Simulation summary

HSE run on tetragonal VAgGa (No. 129), Ta atom occupying a vanadium lattice site, 1 in 8 finished: mean density of states in a window of roughly ±0.4 eV centred on E_F = 0.312 states/eV per atom
HSEsol run on Hf3Ir2Au3 (P-62m), neutral Hf-on-Ir antisite, 24-atom cell (remark: doubtful) finished: mean density of states in a window of roughly ±0.4 eV centred on E_F = 0.425 states/eV per atom